Calculated properties

amorphous As2Se3, reaction Se-Se + H2O → Se-OH + H-Se of one molecule with one Se-Se bond, at one 2.36 Å bond picked as typical, with the attacked Se bonded to 1 Se and 1 As, and the leaving Se to 1 Se and 1 As at an angle of 108° to the bond, with the molecule beside it, before it reacts by r2SCAN+rVV10 (remark: a learned potential made the glass) → r(Se_attacked···Se_leaving) 2.37 Å, separation between the Se under attack and the incoming molecule's O 3.07 Å, distance d(O–H) between the molecule's O and the H being transferred 0.97 Å, d(Se_leaving–H_transferred) 3.90 Å